First-principles data

rhombohedral Ti4Te3SeH4I4 [R3m, no. 160], cell parameters taken from Hf4Te3SeH4I4
functional: HSE06
calculated minimum direct band gap: 1.759 eV